r2SCAN predicts that Ga4 Ge1 Mg5 in P4/mmm, #123 has a wavelength (dip in reflectance) of 490 nm and a reflectance (dip in reflectance) of 58 %.
r2SCAN+U+rVV10 shifted to the HSE06 gap gives Br8 Fe2 V1 in C2/m, #12 a refractive index at long wavelengths of 2.09, an electronic permittivity of 4.36, a refractive index at 589 nm of 2.44, a birefringence at long wavelengths of 0.270, a birefringence at 589 nm of 0.747 and an onset of direct absorption at 1 per μm of 2.27 eV.
r2SCAN predicts that CaMn4Al8 in I4/mmm has a log moment slope with log volume of 1.19 and a hydrostatic bulk modulus of 81.1 GPa.
r2SCAN predicts that Ba1 Mg2 Zn9 in R-3m, #166 has a formation energy of -0.2 eV/atom.
r2SCAN predicts that Y5Si4 in P41212 has a formation energy of -0.8 eV/atom.
r2SCAN gives HfAg2Zn3 in P4/mmm an interband ε2 (0.5 eV) of 81, an interband ε2 (0.75 eV) of 60, an interband ε2 (1 eV) of 58, an interband ε2 (1.25 eV) of 40, an interband ε2 (1.5 eV) of 24 and an interband ε2 (2 eV) of 10.
r2SCAN predicts that SrCo4Si6 in I-42m has a formation energy of -0.3 eV/atom.
HSE06 gives C2 Co1 Li2 O6 in P2_1/c, #14 a computed least direct gap of 4.89 eV.
HSE06 predicts that Ag2 Bi1 F6 in Pmn2_1, #31 has a sizes of the largest moments within atomic spheres (Ag) of 0.34 μB.
HSE06 gives Br4 Cl3 Cs3 Sr2 in Imm2, #44 a computed band gap of 5.7 eV.
r2SCAN+rVV10 predicts that (NO2)RuF6 in Cmmm has a quadrupole coupling size (N) of 0.190 MHz, a highest NQR line (N) of 0.171 MHz, a field gradient Vzz (O) of 12.9 ×10²¹ V/m², a field gradient's asymmetry (O) of 0.01, a quadrupole coupling size (O) of 7.96 MHz and a highest NQR line (O) of 2.39 MHz.
r2SCAN+rVV10 shifted to the HSE06 gap gives C12H20AuF6N4Sb in P-1, #2 a refractive index at long wavelengths of 1.66, an electronic permittivity of 2.74, a refractive index at 589 nm of 1.68, a birefringence at long wavelengths of 0.194, a birefringence at 589 nm of 0.216 and a Abbe number of 34.
r2SCAN predicts that Co5 In1 Sc12 in Immm, #71 has a magnetic moment of 0.0 μB/atom.
r2SCAN+U predicts that LiLuCu2F8 in I422 has an electrons per atom (filled shells, F 2p) of 5.7 and a band centre from the valence band top (filled shells, F 2p) of -2.40 eV.
r2SCAN predicts that Ca2Ag2In in P4/mbm has a unscreened plasma energy of free electrons of 4.69 eV, a least unscreened plasma energy over polarisations of 4.33 eV, a lowest plasmon of 10.49 eV, a plasmonic quality −ε1/ε2 at 633 nm of 0.83, a sunlight absorbed by an opaque piece of 29 % and a daylight through a 10 nm film of 36 %.
r2SCAN gives B3 Cd1 K1 O6 in C2/c, #15 an elastic constant (C44) of 6.4 GPa, an elastic constant (C55) of 12.1 GPa, an elastic constant (C66) of 18.0 GPa, an elastic constant (C15) of 19.1 GPa, an elastic constant (C25) of 4.4 GPa and an elastic constant (C35) of -2.1 GPa.
HSE06 predicts that Rb3MnCl7 in P4/mbm has a computed least direct gap of 1.88 eV.
r2SCAN predicts that Bi3 O14 Ru4 Sr1 in C2, #5 has a mean Bader charge (Sr) of 1.63 e, a mean Bader charge (Bi) of 2.00 e, a mean Bader charge (Ru) of 1.93 e and a mean Bader charge (O) of -1.10 e.
r2SCAN+rVV10 gives Ba2 Bi1 Fe1 S5 in Pnma, #62 a magnetic moment of 0.0 μB/atom.
r2SCAN predicts that Cs2 F1 H5 Si1 in I4mm, #107 has a field gradient Vzz (Cs) of -5.11 ×10²¹ V/m², a field gradient's asymmetry (Cs) of 0.47, a quadrupole coupling size (Cs) of 0.424 MHz, a highest NQR line (Cs) of 0.089 MHz, a field gradient Vzz (Si) of 3.27 ×10²¹ V/m² and a field gradient's asymmetry (Si) of 0.00.
r2SCAN gives C1 In1 Ir1 Y2 in P4/mmm, #123 an interband ε2 (0.5 eV) of 44, an interband ε2 (0.75 eV) of 33, an interband ε2 (1 eV) of 20, an interband ε2 (1.25 eV) of 16, an interband ε2 (1.5 eV) of 12 and an interband ε2 (2 eV) of 16.
r2SCAN+rVV10 gives Ag1 F6 Ti1 in C2/m, #12 a mean field temperature of 27 K, a Curie Weiss temperature of -24 K, a magnon bandwidth of 15 meV, a fastest magnon speed of 11 km/s and a slowest magnon speed of 0.98 km/s.
r2SCAN+rVV10 predicts that TlIn2GaSe4 in I222 has an energy above hull of 49 meV/atom, a cohesive energy of 3.30 eV/atom, a density of 6.39 g/cm³ and a formation energy with spin-orbit coupling of -0.595 eV/atom.
r2SCAN predicts that Ir3 Ni1 in R-3m, #166 has a mean spins with what they induce (Ni) of 0.70 μB.